Calculated properties

Q: What does PBEsol ΔSCF on r²SCAN+rVV10 geometries give for a surface Ni atom (bonded to 4 Si, and to C of the adsorbate; 0.3 Å above the adsorbate-free surface's top heavy atom) beside reacted Ni(CO)4 (split into C3NiO3 (on Ni and Si) and CO (on Ni)) on clean (010)-oriented NiSi surface (Pnma convention, b shorter than a and c) (coverage 0.89 per nm²) (remark: its lab check passed, but had no case like this; the thin slab distorts; the surface is metastable, as it has a lower form; other products may be lower)?
A: The nickel 2p3/2 core-electron binding energy shift (ΔCEBE) from the same level in the substrate is -0.06 eV.